gallium antimonide (110) [F-43m]/lead selenide (110) [Fm-3m] heterostructure / r2SCAN+rVV10 with HSE06 band edges / ΔE$_{v}$ (GaSb relative to PbSe): 0.634 eV / ΔE$_{c}$ (GaSb relative to PbSe): 0.938 eV
film of iridium (001) on zirconia (100) (polar orthorhombic hafnia type) / r2SCAN+rVV10 with HSE06 band edges / electron barrier height: 2.11 eV
zirconium dihydride (101) [I4/mmm] on a BeO$_{2}$H$_{2}$ (011) [P2$_{1}$2$_{1}$2$_{1}$] substrate / r2SCAN+rVV10 / shortest nearest-neighbour distance across the interface: 2.20 angstrom / interface dipole (ID): 1.08 eV
tin selenide/magnesium thioaluminate bilayer / r2SCAN+rVV10 with HSE06 band edges / ΔE$_{c}$ (SnSe relative to MgAl$_{2}$S$_{4}$): -0.200 eV
AlGaN$_{2}$ (010) [Pmc2$_{1}$] [wurtzite (10-10)]/gold(I) iodide (001) [P4$_{2}$/ncm] heterostructure / r2SCAN+rVV10 with HSE06 band edges / ΔE$_{v}$ (AlGaN$_{2}$ relative to AuI): -1.17 eV / ΔE$_{c}$ (AlGaN$_{2}$ relative to AuI): 1.12 eV
lithium bromide (100) [Fm-3m] on a copper gallium diselenide (110) [I-42d] substrate, fit 2 / r2SCAN+rVV10 / work of separation: 0.281 J m-2 / shortest nearest-neighbour distance across the interface: 2.62 angstrom / interface dipole (ID): -0.502 eV
tantalum disulfide (0001) [P6$_{3}$/mmc] on a zinc sulfide (100) [F-43m] substrate / r2SCAN+rVV10 / shortest nearest-neighbour distance across the interface: 2.48 angstrom / interface dipole (ID): 0.223 eV
ThNi$_{2}$RuBe$_{2}$ (space group Cmmm, No. 65), (111)-oriented surface, non-spin-polarized / r²SCAN / workfunction: 4.03 eV
strontium sulfide (100) [Fm-3m]/germanium telluride (100) [Fm-3m] heterostructure / r2SCAN+rVV10 with HSE06 band edges / ΔE$_{v}$ (SrS relative to GeTe): -2.09 eV / ΔE$_{c}$ (SrS relative to GeTe): 1.05 eV
titanium disilicide on top of boron arsenide (001) / r2SCAN with HSE06 band edges (remark: this method failed a lab check: a barrier's change between two contacts on one III–V crystal; this method failed a lab check: a barrier's change between two nitrides or other such compounds on Si or Ge) / electron barrier height: 1.27 eV / hole barrier height: 0.489 eV
copper germanide (100) [Pmmn] on a lead metaantimonate (11-20) [P-31m] substrate / r2SCAN+rVV10 / shortest nearest-neighbour distance across the interface: 1.83 angstrom / interface dipole (ID): -0.472 eV
F-43m CuI(111)A on Immm CsO(010) / r2SCAN+rVV10 / work of separation: 0.594 J m-2 / shortest nearest-neighbour distance across the interface: 1.97 angstrom / interface dipole (ID): 1.85 eV
indium (001) [I4/mmm]/copper(I) iodide (100) [F-43m] stack, fit 4 / r2SCAN+rVV10 with HSE06 band edges (remark: this method failed a lab check: a barrier's change between two metals on one substrate) / electron barrier height: 1.86 eV / hole barrier height: 0.693 eV
Fm-3m TbAs(100) on Fm-3m NaCl(100) / r2SCAN+rVV10 with HSE06 band edges (remark: this method failed a lab check: a barrier's change between two metals on one substrate; 4f levels left out) / electron barrier height: 2.85 eV / hole barrier height: 3.83 eV
beryllium fluoride (10-11) [P3$_{1}$21]/rubidium calcium fluoride (100) [Pm-3m] heterostructure / r2SCAN+rVV10 with HSE06 band edges / ΔE$_{v}$ (BeF$_{2}$ relative to RbCaF$_{3}$): -1.71 eV / ΔE$_{c}$ (BeF$_{2}$ relative to RbCaF$_{3}$): 0.635 eV
film of tantalum (110) on zirconia (100) (polar orthorhombic hafnia type) / r2SCAN+rVV10 / equilibrium interface separation d$_{eq}$: 1.35 angstrom